HSE06 hybrid DFT gives Zr substituting for Sn in chalcopyrite CdSnAs2 in I-42d (1 in 8) (remark: doubtful: it includes the strain energy of another functional's geometry) an energy of substitution of -0.86 eV.
HSE06 hybrid DFT gives the point defect Pt_Ni in cubic Ni2As in Fm-3m (1 of 16 replaced) (remark: doubtful: it includes the strain energy of another functional's geometry) an energy of substitution of 0.03 eV.
DFT (PBEsol) predicts that Al substituting for Fe in FeCo8Ni in Pm (1 in 4) has an energy of substitution of -1.00 eV.
DFT (PBEsol) predicts that the point defect Zn_Sn in tetragonal YRh2Sn in P4/mmm (1 of 8 replaced) has an energy of substitution of 0.13 eV.
r2SCAN meta-GGA predicts that the point defect Pd_Pt (4-fold site) in tetragonal Ba2Pt3AuGa4 in P-4m2 (1 of 12 replaced) has an energy of substitution of 0.21 eV.
r2SCAN meta-GGA gives the point defect Au_Ag (site 4 of 5) in monoclinic Ag5Al7 in Pm (1 of 10 replaced) an energy of substitution of -0.67 eV.
HSE06 hybrid DFT predicts that the point defect F_O (site 1 of 4) in orthorhombic MgSiO3 (magnesium metasilicate) in Imm2 (1 of 18 replaced) (remark: doubtful: it includes the strain energy of another functional's geometry) has an energy of substitution of 3.33 eV.
optB88-vdW predicts that K substituting for Sr in SrSnO3 in Imma (1 in 6) (remark: doubtful: it includes the strain energy of another functional's geometry) has an energy of substitution of 4.79 eV.
rev-vdW-DF2 predicts that the point defect In_Zn in monoclinic CuZnGaSe3 in Cm (1 of 6 replaced) (remark: doubtful: it includes the strain energy of another functional's geometry) has an energy of substitution of 1.17 eV.
HSE06 hybrid DFT predicts that the point defect Ga_Si (site 2 of 2) in trigonal W2TiSi2C5 in P3m1 (1 of 8 replaced) has an energy of substitution of 0.71 eV.
DFT (PBEsol) gives the point defect Mg_Sn (next to 4 Au and 2 Sb) in tetragonal AuSn3Sb2 in I4/mmm (1 of 15 replaced) an energy of substitution of -0.18 eV.
vdW-DF-cx predicts that the point defect S_O in rhombohedral Sr3CaIrO6 in R-3c (1 of 24 replaced) (remark: doubtful: it includes the strain energy of another functional's geometry) has an energy of substitution of 2.79 eV.
HSE06 hybrid DFT gives the point defect Gd_W in hexagonal tungsten disilicide (1 of 9 replaced) an energy of substitution of 1.98 eV.
DFT (PBEsol) predicts that the point defect Pt_Ag in rhombohedral Y3Ag3SnSe8 in R-3m (1 of 6 replaced) has an energy of substitution of 0.73 eV.
SCAN+rVV10 predicts that the point defect Pb_Sb (site 4 of 6) in a sheet of Sb2SSeTe (1 of 18 replaced) (remark: doubtful: it includes the strain energy of another functional's geometry) has an energy of substitution of -0.01 eV.
DFT (PBEsol) gives the point defect Cu_Zn in cubic Mg3ZnO4 in P-43m (1 of 4 replaced) an energy of substitution of 2.74 eV.
r2SCAN meta-GGA predicts that the point defect Te_As in tetragonal CsMg4P2As in P4/mmm (1 of 4 replaced) has an energy of substitution of 1.28 eV.
r2SCAN meta-GGA predicts that the point defect N_C in tetragonal TiTaC2 in I41/amd (1 of 16 replaced) (remark: doubtful) has an energy of substitution of -1.40 eV.
r2SCAN meta-GGA predicts that the point defect Ga_Zn (next to 4 S) in tetragonal Zn5S2Te3 in I-4m2 (1 of 15 replaced) has an energy of substitution of 1.58 eV.
r2SCAN+SOC predicts that the point defect In_Si in tetragonal Rh3Si in I4/mcm (1 of 8 replaced) has an energy of substitution of 2.00 eV.
HSE06 hybrid DFT predicts that the point defect Au_Si (site 1 of 3) in orthorhombic barium disilicide (1 of 32 replaced) has an energy of substitution of 0.95 eV.
rVV10 predicts that the point defect Sb_Se (site 3 of 3) in trigonal Hf3Sn2S7Se3 in P3m1 (1 of 9 replaced) has an energy of substitution of 1.39 eV.
r2SCAN+SOC gives the point defect Cl_S (next to 3 Sn) in monoclinic ZrSn3S4Se4 in C2/m (1 of 8 replaced) (remark: doubtful: it includes the strain energy of another functional's geometry) an energy of substitution of -0.74 eV.
PET-OMAD-S (machine-learned potential) predicts that the point defect W_Bi in tetragonal Cu3BiSe4 in I-42m (1 of 4 replaced) has an energy of substitution of 0.77 eV.